DFT results

compound, space group, system, functional, remark, result
aluminum nitride, -, "complex formed by interstitial hydrogen and a substitutional beryllium impurity at the aluminum site (H_i–Be_Al), N↑ − N↓ equivalent to 1 μB at q = -1 and 0 μB at q = -2", DFT-HSE06, one charge is never the lowest (negative U); the pair isn't bound at some charges; such values missed their lab check, emission width at 0 K (electron capture at charge -1) 0.84 eV; emission width at 0 K (hole capture at charge -2) 0.64 eV
magnesium oxide, -, "vacancy on the magnesium sublattice (V_Mg), N↑ − N↓ equivalent to 3 μB at q = +1 and 2 μB at q = 0", DFT-r2SCAN, one charge would lose its carrier to a band; depends on the cell's size; such values missed their lab check, emission width at 0 K (electron capture at charge +1) 0.47 eV
zinc-blende GaAs, F-43m, "C on As's site next to a vacancy of As, net spin 0 μB at charge +2 and 1 μB at charge +1", DFT-r2SCAN, one charge is never the lowest (negative U); such values missed their lab check, emission width at 0 K (electron capture at charge +2) 0.12 eV
4H-silicon carbide, -, "complex formed by interstitial oxygen and a silicon-on-carbon antisite defect (O_i–Si_C), C_h site, net magnetic moment 1 μB when the charge is -1 and 0 μB when it is -2", DFT-HSE06, one charge is never the lowest (negative U); such values missed their lab check, emission width at 0 K (hole capture at charge -2) 0.41 eV
corundum (aluminum oxide), -, "substitutional platinum impurity at the aluminum site (Pt_Al), N↑ − N↓ equivalent to 0 μB at q = +1 and 1 μB at q = 0", HISS, such values missed their lab check, emission width at 0 K (electron capture at charge +1) 0.87 eV; emission width at 0 K (hole capture at charge 0) 0.80 eV
alpha-quartz germania, "P3121, #152", "vacancy on the oxygen sublattice (V_O), μ_tot(q = +1) = 1 μB, μ_tot(q = 0) = 0 μB, q = +1 in a metastable atomic configuration", DFT-HSE06, one charge is never the lowest (negative U); such values missed their lab check, emission width at 0 K (electron capture at charge +1) 0.59 eV
C, Fd-3m, "Zr on C's site, net spin 1 μB at charge +1 and 0 μB at charge 0", DD-r2SCAN, such values missed their lab check, emission width at 0 K (electron capture at charge +1) 0.28 eV
diamond-cubic Ge, Fd-3m, "vacancy of Ge next to interstitial O, net spin 1 μB at charge -1 and 0 μB at charge -2", DD-r2SCAN, such values missed their lab check, emission width at 0 K (hole capture at charge -2) 0.09 eV
low quartz (silica), -, "complex formed by interstitial fluorine and a substitutional aluminum impurity at the silicon site (F_i–Al_Si), N↑ − N↓ equivalent to 1 μB at q = +1 and 0 μB at q = 0", DD-r2SCAN, the same atoms are lower as another defect; such values missed their lab check, emission width at 0 K (electron capture at charge +1) 0.79 eV
monoclinic gallium(III) oxide, -, "substitutional titanium impurity at the gallium site (Ti_Ga), Ga sublattice position coordinated by 6 O atoms, mean separation 2.00 Å, total spin magnetization 0 μB (charge state +1), 1 μB (charge state 0)", DFT-r2SCAN, the host also self-traps holes; such values missed their lab check, emission width at 0 K (hole capture at charge 0) 0.55 eV
A-lanthana, -, "substitutional iron impurity at the lanthanum site (Fe_La), N↑ − N↓ equivalent to 5 μB at q = 0 and 4 μB at q = -1", HISS, one vibration describes it poorly; the host also self-traps holes; such values missed their lab check, emission width at 0 K (hole capture at charge -1) 0.41 eV
zinc-blende SiGe, -, "substitutional silver impurity at the silicon site (Ag_Si), chemically ordered alloy, total spin moment of 1 μ_B in the 0 charge state and 2 μ_B in the -1 charge state", HISS, the spin is unsure; such values missed their lab check, emission width at 0 K (electron capture at charge 0) 0.10 eV; emission width at 0 K (hole capture at charge -1) 0.08 eV